Crystal, Symmetry, Theory, Incompressibility [GPa]
Ag7Cu, No. 166, MEAM (force field), 114